Computed values

[OFR2] Y2HfZrZn12 (P-6m2): density of states N(E) averaged over approximately E_F ± 0.4 eV = 0.435 states/eV per atom